Computed values

HfO2/SiO2 on strained Si0.75Ge0.25(001) lattice-matched in plane to Si, Si atom (bonded to 1 H at 1.48 Å, 2 Si at 2.33 Å and 1 Ge at 2.38 Å; bonded to the added H; 1.6 Å into the Si0.75Ge0.25 from the Si0.75Ge0.25/SiO2 interface at the channel's upper face) at a Si vacancy with added 3 H (charge +1; 2.9 Å into the Si0.75Ge0.25 from the Si0.75Ge0.25/SiO2 interface at the channel's upper face) in a stack | HSE06 (remark: one small model of the interface; the alloy is an ordered stand-in) | ground-state intrinsic atomic orbital (IAO) charge on the silicon atom: 0.05 e
the reaction CH3OH* → CH3O* + H* on Si/Ti-terminated C54-TiSi2(131) (axes a < b < c) | harmonic transition-state theory on optB88-vdW//rev-vdW-DF2 (remark: the same calculation in rev-vdW-DF2 missed its lab check on barriers) | log10(k_f/s⁻¹) at 200 °C: 10.0 | log10(k_f/s⁻¹) at 300 °C: 10.6 | log10(k_f/s⁻¹) at 400 °C: 10.9 | base-10 logarithm of the per-site reverse rate constant in s⁻¹ at 300 °C and unit coverages: 2.1 | log10 of the fraction of gas-phase collisions with the surface that lead to reaction at 300 °C: 0.0